Calculated properties

| Formula | Case | Functional | Remark | Fragmentation energy at 0 K [eV] |
|---|---|---|---|---|
| gas-phase dissociation Pt(CO)3(PMe3)⁺ → Pt(CO)2(PMe3)⁺ + CO | - | ωB97M-V//ωB97X-D3(BJ) | not checked against measurements | 0.54 |
| gas-phase dissociation CoH(iPr-amd)⁺ → CoH⁺ + iPr-amd | iPr-amd: N,N'-diisopropylacetamidinato | ωB97M-V//ωB97X-D3(BJ) | not checked against measurements; a ground state's spin is unsure | 4.29 |
| gas-phase dissociation Sn(OH)(iPr-amd)⁺ → Sn(OH) + iPr-amd⁺ (rearranged) | iPr-amd: N,N'-diisopropylacetamidinato | ωB97M-V//ωB97X-D3(BJ) | not checked against measurements | 1.82 |
| cation fragmentation Co(OAc)3⁺ → Co(OAc)2 + rearranged OAc⁺ in vacuo | - | ωB97M-V//ωB97X-D3(BJ) | not checked against measurements; far from the other functionals | 0.51 |
| gas-phase dissociation S(NEt2)2⁻ (in loosely held pieces) → S(NEt2)⁻ + NEt2 | - | ωB97M-V//ωB97X-D3(BJ) | not checked against measurements; the ion is at best metastable | 0.40 |
| gas-phase dissociation BBr3(NHMe2)⁺ → BBr3⁺ + HNMe2 | - | ωB97M-V//ωB97X-D3(BJ) | not checked against measurements | 2.91 |
| gas-phase dissociation V(NtBu)H3⁺ (rearranged) → V(NtBu)H2⁺ (rearranged) + H | - | ωB97M-V//ωB97X-D3(BJ) | not checked against measurements; unsure, as CCSD(T) disagrees; spin-contaminated; lacks the spin-orbit correction | 1.97 |
| gas-phase dissociation LaH(tBu)2⁻ (rearranged) → LaH(tBu) + tBu⁻ | - | ωB97M-V//ωB97X-D3(BJ) | not checked against measurements | 3.08 |
| gas-phase dissociation LaH(iPr)2⁺ → La(iPr)2⁺ + H | - | ωB97M-V//ωB97X-D3(BJ) | not checked against measurements | 0.93 |
| gas-phase dissociation GaMe2(hmds)⁺ → GaMe(hmds)⁺ + CH3 | hmds: bis(trimethylsilyl)amido | ωB97M-V//ωB97X-D3(BJ) | not checked against measurements | 1.02 |
| gas-phase dissociation InCl2(iPr-amd)⁻ → InCl2⁻ + iPr-amd | iPr-amd: N,N'-diisopropylacetamidinato | ωB97M-V//ωB97X-D3(BJ) | not checked against measurements | 1.44 |
| the gas-phase dissociation CrO2(NEtMe)2⁺ → CrO2(NEtMe)⁺ (rearranged) + NEtMe | - | ωB97M-V//ωB97X-D3(BJ) | not checked against measurements; the double hybrid and the other functionals disagree; spin-contaminated; a ground state's spin is unsure | 3.37 |
| gas-phase dissociation Mg(EtCp)F⁻ → Mg(EtCp)⁻ + F | - | ωB97M-V//ωB97X-D3(BJ) | not checked against measurements | 5.11 |
| gas-phase dissociation ScPhCl2⁺ (rearranged) → ScPhCl⁺ + Cl | - | ωB97M-V//ωB97X-D3(BJ) | not checked against measurements | 3.32 |
| gas-phase dissociation Mg(NH2)(NHtBu)⁻ → Mg(NHtBu) + NH2⁻ | - | ωB97M-V//ωB97X-D3(BJ) | not checked against measurements | 3.15 |
| gas-phase dissociation Te(NEtMe)2⁺ → Te(NEtMe)⁺ + NEtMe | - | ωB97M-V//ωB97X-D3(BJ) | not checked against measurements; a ground state's spin is unsure; spin-contaminated; the ion is at best metastable | 2.11 |
| gas-phase dissociation WOCl4(thf)⁺ → WOCl4 + THF⁺ | thf: tetrahydrofuran | ωB97M-V//ωB97X-D3(BJ) | not checked against measurements | 0.59 |
| gas-phase dissociation Fe(chd)(CO)3⁻ (rearranged) → Fe(CO)3⁻ + chd | chd: 1,3-cyclohexadiene | ωB97M-V//ωB97X-D3(BJ) | not checked against measurements; the double hybrid and the other functionals disagree; a ground state's spin is unsure | 1.62 |
| the gas-phase dissociation Y(NEtMe)2(OH)⁺ (rearranged) → Y(NEtMe)2⁺ (rearranged) + OH | - | ωB97M-V//ωB97X-D3(BJ) | not checked against measurements | 3.58 |
| gas-phase dissociation Ti(NMe2)2⁺ → Ti(NMe2) + NMe2⁺ (rearranged) | - | ωB97M-V//ωB97X-D3(BJ) | not checked against measurements; a ground state's spin is unsure | 3.51 |
| gas-phase dissociation Sc(iPr)Cl2⁺ (rearranged) → Sc(iPr)Cl + Cl⁺ | - | ωB97M-V//ωB97X-D3(BJ) | not checked against measurements | 10.33 |
| gas-phase dissociation Si(OMe)3(dmp)⁺ → Si(OMe)2(dmp)⁺ + OCH3 | dmp: 3-dimethylaminopropyl | ωB97M-V//ωB97X-D3(BJ) | not checked against measurements | 1.46 |
| the gas-phase dissociation AsCl2(hmds)⁺ → AsCl(hmds)⁺ + Cl | hmds: bis(trimethylsilyl)amido | ωB97M-V//ωB97X-D3(BJ) | not checked against measurements | 1.36 |
| gas-phase dissociation AlMe2(NC4H8)⁻ → AlMe(NC4H8) + CH3⁻ | ligand: pyrrolidino | ωB97M-V//ωB97X-D3(BJ) | not checked against measurements; the ion is at best metastable | 3.35 |